Calculations on the band of the O-H stretch of weakly hydrogen-bonded OH bonded to Si (the higher in wavenumber of 2 such; 3 modes per cell) at the reacting site before the step O-H* + HfI4 → O-HfI3* + HI on hydroxylated α-cristobalite SiO₂(101) (single silanols, 4.9 OH/nm²) (1.6 nm² cell) with r²SCAN+rVV10 (remark: not checked against measurements) yield an infrared band strength per cell for out-of-plane polarisation of 13 km/mol.